DD-PBE0 on HSE06 geometries predicts that a defect pair of substitutional chlorine on the oxygen site and substitutional nitrogen on the oxygen site in monoclinic ZrO2 (charge +3, spin 1/2, on the O site with 3 Zr at a mean 2.09 Å and the O site with 3 Zr at a mean 2.09 Å, about C1 symmetry, nucleus: Zr with 6 O at 2.07 to 2.34 Å and 1 N at 2.26 Å, 2.26 Å from the atom with the most spin) (remark: the isotropic part lacks core polarization) has a ⁹¹Zr dipolar hyperfine term T (A∥ = a_iso + 2T) of -0.82 MHz.

PBEsol on HSE06 geometries predicts that F on O's site next to Y on Hf's site in HfZrO4 [Pc] (polar orthorhombic phase, Hf and Zr in alternate (001) planes, charge -1, spin 1/2, on the O site with 1 Hf and 2 Zr at a mean 2.11 Å, about C1 symmetry, nucleus: Zr with 7 O at 2.07 to 2.21 Å, 3.31 Å from the atom with the most spin) (remark: hardly checked against measurements for such a metal; this charge is never the stable one; the orbital term is left out, and may be large; the isotropic part lacks core polarization) has a ⁹¹Zr dipolar hyperfine term T (A∥ = a_iso + 2T) of -4.70 MHz.